First-principles data

Within DFT (r2SCAN), C_O-F_O in monoclinic zirconium(IV) oxide (-1 charge state, on two oxygen sites, the first with 4 zirconium neighbors at 2.15–2.27 Å, the second with 3 at 2.05–2.16 Å) is found to have an avg. Bader charge (2 Zr sites, 1.8 Å from defect center) of 2.50 e, an O QTAIM charge (single atom, 2.7 Å from the defect centre, lower-valued of 2 site types there) of -1.36 e, an O QTAIM charge (single atom, 2.7 Å from the defect centre, higher-valued of 2 site types there) of -1.30 e, a Bader charge of one Zr atom 2.8 Å from the defect center of 2.53 e, a Bader charge of one O atom 2.9 Å from the defect center of -1.36 e and a Bader charge of one O atom 3.0 Å from the defect center of -1.35 e.